Within PBEsol, Na5BiF8 (C2/m) (on the lattice of Ag5BiF8) is found to have a min. optical phonon freq. at Γ (imag. as negative) of -32.88 1/cm, an average high-frequency dielectric constant of 2.077 and a polarization-averaged long-wavelength refractive index of 1.441.